With GW (G₀W₀@r2SCAN), we obtain for a neutral O vacancy (next to 2 Ge) in SiGe3N4O2 (space group P1) (30-atom cell) a calculated widest gap near the Fermi level of 5.042 eV and a calculated gap between filled and empty levels of 5.042 eV.

With r2SCAN+D3(BJ), we obtain for substitutional antimony on the selenium site (SbSe) in monoclinic AlSeAt (space group C2/m) (substitution level 1/12) a calculated widest gap near the Fermi level of 1.661 eV and a calculated gap between filled and empty levels of 0.000 eV.

Calculations on a neutral calcium self-interstitial (Caᵢ) in tetragonal SrCaO₂ (space group P4/mmm) (periodic cell with 32 atoms) with DD-r2SCANH (remark: doubtful: the moment doesn't fit the electron count, so bands are partly filled on this k-mesh) yield a calculated widest gap near the Fermi level of 4.320 eV, a calculated gap between filled and empty levels of 0.000 eV, a net spin moment of the cell of 1 μB and a largest spin moment on one atom of 0.085 μB.

Calculations on Pt substituting for B in wurtzite BP (space group P63mc) (1 in 36) with hybrid DFT (HSE06) yield a calculated widest gap near the Fermi level of 0.219 eV and a calculated gap between filled and empty levels of 0.000 eV. As measured, undoped BP (zinc blende, F-43m) has a band gap of 2.0 eV.